Calculated properties

rhombohedral PbBrI in R3m, two-dimensional crystal, 2 monolayers
functional: rSCAN
remark: doubtful
ionization potential: 6.66 eV